Simulation summary

[PBE+D3(BJ)] alpha-calcium(110) surface, film thickness 11.7 Å: electronic density of states near the Fermi level (within about 0.2 eV) = 1.465 states/eV per atom
[LDA] hexagonal WP (tungsten phosphide) [P-6m2]: electronic density of states near the Fermi level (within about 0.2 eV) = 0.382 states/eV per atom, avg. Fermi velocity vF = 6.823 10⁵ m/s
[PBEsol] orthorhombic nickel germanide(100) surface [Pnma], film thickness 5.3 Å: electronic density of states near the Fermi level (within about 0.2 eV) = 0.664 states/eV per atom
[PBE] orthorhombic Cu2Al3 [Immm]: electronic density of states near the Fermi level (within about 0.2 eV) = 0.352 states/eV per atom
[LDA] 1T-titanium diselenide [P-3m1], freestanding sheet, N = 2 layers: electronic density of states near the Fermi level (within about 0.2 eV) = 0.299 states/eV per atom
[LDA] monoclinic CoPd3Ni2(100) surface [C2/m], film thickness 12.8 Å: electronic density of states near the Fermi level (within about 0.2 eV) = 1.313 states/eV per atom, spin polarization ratio near the Fermi energy = -73.70 %, maximum spin magnetic moment on a single atom = 1.979 μB
[r²SCAN+D3(BJ)] 3R-niobium disulfide: electronic density of states near the Fermi level (within about 0.2 eV) = 0.920 states/eV per atom, avg. Fermi velocity vF = 2.192 10⁵ m/s
[rSCAN] TaPbPCl [P3m1], sheet, 3 layers: electronic density of states near the Fermi level (within about 0.2 eV) = 0.332 states/eV per atom
[PBE] Ti2HgSn, (110) film, about 7 Å thick ({101} on the underlying tetragonal axes), with Pb for the outermost Hg: electronic density of states near the Fermi level (within about 0.2 eV) = 0.913 states/eV per atom
[LDA (VWN)] tetragonal CuSe (copper(II) selenide) [P4/nmm], freestanding sheet, N = 3 layers: electronic density of states near the Fermi level (within about 0.2 eV) = 0.673 states/eV per atom
[r2SCAN] tetragonal RhAl3(110) surface [P4/mmm], film thickness 4.0 Å: electronic density of states near the Fermi level (within about 0.2 eV) = 0.504 states/eV per atom
[r2SCAN] zirconium carbosulfide MAX phase(11-20) surface, film thickness 6.8 Å: electronic density of states near the Fermi level (within about 0.2 eV) = 0.500 states/eV per atom
[PBE] trigonal WMoN2 [P3m1]: electronic density of states near the Fermi level (within about 0.2 eV) = 0.638 states/eV per atom, avg. Fermi velocity vF = 3.767 10⁵ m/s
[PBEsol] bcc indium(111) surface, film thickness 18.7 Å (remark: doubtful): electronic density of states near the Fermi level (within about 0.2 eV) = 0.373 states/eV per atom
[PBEsol] tetragonal RuNiAl3(100) surface [I4mm], film thickness 10.7 Å: electronic density of states near the Fermi level (within about 0.2 eV) = 0.467 states/eV per atom
[PBEsol] rhombohedral YCl (yttrium monochloride) [R-3m], freestanding sheet, layer number N = 1: electronic density of states near the Fermi level (within about 0.2 eV) = 1.782 states/eV per atom
[PBEsol] beta-LiAl [Fd-3m], (110) surface, 9.0 Å film: electronic density of states near the Fermi level (within about 0.2 eV) = 0.308 states/eV per atom
[WC] hcp nickel(0001) surface [P63/mmc], film thickness 11.9 Å: electronic density of states near the Fermi level (within about 0.2 eV) = 1.907 states/eV per atom, spin polarization ratio near the Fermi energy = -82.04 %, maximum spin magnetic moment on a single atom = 0.698 μB
[LDA] trigonal CoCuSn2(11-20) surface [P-3m1], film thickness 6.0 Å: electronic density of states near the Fermi level (within about 0.2 eV) = 0.769 states/eV per atom
[PBE] W2Ag [P-3m1], (11-20) surface, 9.3 Å film: electronic density of states near the Fermi level (within about 0.2 eV) = 0.899 states/eV per atom
[revPBE] orthorhombic LaAu(010) surface [Cmcm], film thickness 22.7 Å: electronic density of states near the Fermi level (within about 0.2 eV) = 0.948 states/eV per atom
[PBE+D3(BJ)] CdI2-type cobalt dioxide: electronic density of states near the Fermi level (within about 0.2 eV) = 0.823 states/eV per atom, avg. Fermi velocity vF = 1.546 10⁵ m/s, spin polarization ratio near the Fermi energy = -61.15 %, maximum spin magnetic moment on a single atom = 0.656 μB
[PBEsol] NiAs, (11-20) film, about 7 Å thick, with Cr for the outermost Ni: electronic density of states near the Fermi level (within about 0.2 eV) = 0.799 states/eV per atom, spin polarization ratio near the Fermi energy = -1.38 %, maximum spin magnetic moment on a single atom = 1.128 μB
[PBEsol] HfNbN2 [P-6m2]: electronic density of states near the Fermi level (within about 0.2 eV) = 0.347 states/eV per atom, avg. Fermi velocity vF = 4.553 10⁵ m/s
[PBE] monoclinic NbWSi4(100) surface [C2/m], film thickness 8.0 Å: electronic density of states near the Fermi level (within about 0.2 eV) = 0.597 states/eV per atom
[PBE] Fe (iron), (111) thin film, ca. 12 Å thick: electronic density of states near the Fermi level (within about 0.2 eV) = 1.209 states/eV per atom, spin polarization ratio near the Fermi energy = 20.48 %, maximum spin magnetic moment on a single atom = 2.672 μB
[PBE+D3] tetragonal Cd2SSe(110) surface [P4/mmm], film thickness 8.3 Å: electronic density of states near the Fermi level (within about 0.2 eV) = 0.109 states/eV per atom
[PBEsol] rhombohedral Bi [R-3m], (0001) surface, 11.5 Å film (remark: doubtful): electronic density of states near the Fermi level (within about 0.2 eV) = 0.098 states/eV per atom
[PBEsol] hexagonal NiCu(11-20) surface [P-6m2], film thickness 7.4 Å: electronic density of states near the Fermi level (within about 0.2 eV) = 1.263 states/eV per atom
[LDA] tetragonal CoPtSi4(101) surface [P4/mmm], film thickness 12.8 Å: electronic density of states near the Fermi level (within about 0.2 eV) = 0.266 states/eV per atom
[PBEsol] trigonal Co2Ni(0001) surface [P-3m1], film thickness 6.0 Å: electronic density of states near the Fermi level (within about 0.2 eV) = 1.373 states/eV per atom, spin polarization ratio near the Fermi energy = -78.28 %, maximum spin magnetic moment on a single atom = 1.675 μB
[PBEsol] monoclinic TiMoAl4(001) surface [C2/m], film thickness 6.0 Å: electronic density of states near the Fermi level (within about 0.2 eV) = 0.654 states/eV per atom